crystal  system  method  remark  result
InGaZnO₄ (amorphous, quench rate = 270 K/ps)  O atom (bonded to 2 In and 1 Zn; 3.36 Å from the defect) at an O vacancy (charge +2; the missing O was bonded to 2 In and 1 Ga; nearest metals Ga at 2.1 Å, In at 2.4 Å, In at 2.8 Å, Ga at 3.5 Å and In at 3.8 Å)  HSE06 on r2SCAN geometries  such values missed their lab check; a learned potential made the glass; includes a lasting rearrangement of the glass  oxygen-17 quadrupolar coupling C_Q 6.05 MHz
amorphous SiO2  reaction Si-O + H2 → Si-H + H-O of one molecule with one Si-O bond, at one 1.62 Å bond picked for a low transition state, with the attacked Si bonded to 4 O, and the leaving O to 2 Si at an angle of 132° to the bond  r2SCAN+rVV10  a learned potential made the glass  ZPE correction to the energy of the reactant complex (relative to the isolated molecule and pristine glass) 0.06 eV; change in zero-point energy from the isolated gas molecule and empty glass to the transition state 0.11 eV; zero-point energy correction to the reaction energy (relative to the free gas and the empty glass) 0.25 eV